Relaxed structures from a DFT study of Bi on Ga's site in GaAlAs2 (P-4m2)

They can include metastable forms and reference structures, such as a clean host or a free molecule. Learned potentials proposed many of the starting structures, and made any amorphous part.

A periodic cell (Al12As24BiGa11, charge -2), relaxed in r2SCAN with forces of up to 0.15 eV/Å left:
48
Lattice="-4.0142 -8.0284 -5.6691 4.0142 -8.0284 5.6691 -8.0284 4.0142 5.6691" pbc="T T T"
Al -1.986 -10.108 -2.778
Al -6.134 -5.939 -2.768
Al -1.993 -5.924 -2.793
As -1.98 -8.008 -1.499
As -2.026 -12.111 -1.393
As -6.024 -8.003 -1.432
As -2.003 -3.958 -1.366
As -6.121 -3.988 -1.271
Ga -3.957 -7.984 -0.065
Ga -0.038 -12.039 0.022
Ga -8.021 -8.021 0.002
Ga -0.024 -8.045 -0.005
Ga -4.041 -4.002 -0.001
Ga -0.008 -4.028 0.021
Bi -11.192 -3.983 0.133
Ga -8.332 -4.001 0.249
As -4.008 -9.969 1.319
As -0.059 -10.041 1.409
As -4.01 -6.018 1.416
As -0.022 -6.039 1.397
As -4.019 -1.998 1.42
As -8.003 -6.102 1.498
As -8.005 -1.903 1.504
As -0.043 -13.843 1.618
As -0.002 -2.193 1.585
Al -6.043 -9.995 2.703
Al 1.937 -10.01 2.834
Al -2.017 -6.035 2.825
Al -2.072 -10.091 2.85
Al -5.996 -6.061 2.864
Al 1.945 -6.099 2.858
Al -5.999 -1.969 2.868
Al -2.047 -2.005 2.864
As -5.235 -12.046 3.561
As -2.041 -8.052 4.21
As 2.033 -8.071 4.227
As -6.029 -4.021 4.239
As -6.051 -8.081 4.257
As -2.045 -4.028 4.255
As -6.025 0.049 4.263
Ga 0.038 -8.089 5.54
Ga -4.023 -8.044 5.643
Ga -4.036 -4.025 5.694
Ga -0.03 -4.041 5.689
As -0.002 -6.133 6.992
As -4.093 -6.051 7.057
As -4.085 -2.005 7.072
Al -2.033 -6.072 8.362

A periodic cell (Al12As24BiGa11, charge -1, atomic moments summing to 0.5 μB), relaxed in r2SCAN with forces of up to 0.14 eV/Å left:
48
Lattice="-4.0142 -8.0284 -5.6691 4.0142 -8.0284 5.6691 -8.0284 4.0142 5.6691" pbc="T T T"
Bi -4.374 -7.894 -5.248
Al -6.044 -5.984 -2.809
As -1.984 -12.105 -1.396
As -6.001 -8.027 -1.45
As -1.98 -8.013 -1.446
As -6.063 -3.988 -1.375
As -1.943 -3.939 -1.357
Ga -7.989 -8.028 0.006
Ga -3.989 -8.027 -0.022
Ga -8.073 -3.987 0.007
Ga -4.005 -4.002 -0.008
As -4.005 -10.035 1.386
As -0.015 -9.995 1.355
As -8.017 -6.014 1.421
As -4.001 -6.017 1.399
As -0.007 -6 1.371
As -8.024 -1.989 1.434
As -3.988 -1.991 1.396
As 0.071 -2.301 1.635
As 0.054 -13.479 1.781
Al -5.995 -10.071 2.813
Al -2.003 -10.055 2.81
Al -6.001 -6.017 2.813
Al -1.996 -6.018 2.814
Al -5.987 -1.999 2.814
Al -9.954 -6.071 2.913
Al -2.003 -2.039 2.85
Al -9.951 -1.921 2.925
As 1.789 -8.05 4.006
As -6.015 -12.052 4.206
As -6.011 -8.038 4.201
As -2.054 -8.039 4.204
As -6.012 -4.008 4.225
As -5.973 0.006 4.222
As -2.035 -4.04 4.265
Ga -8.002 -7.956 5.614
Ga -4.025 -8.035 5.649
Ga -0.035 -8.033 5.604
Ga -8.011 -3.976 5.668
Ga -4.027 -4.029 5.686
Ga -0.003 -4.028 5.664
Ga -7.961 0.003 5.653
As -4.007 -6.046 7.078
As 0.019 -6.049 7.054
As -4.008 -2.009 7.084
Al -6.046 -6.07 8.422
Al -6.046 -1.993 8.433
Al -1.971 -6.007 8.481
